Compound & Case & Method & Shortest non-bonded adsorbate H to surface H distance [Å] \\
\hline
SiMe3(NMe2) adsorbed on Si(111), with one CH3 on each top Si atom & molecular adsorption, coverage 0.87 nm⁻² & r2SCAN+rVV10 & 2.32 \\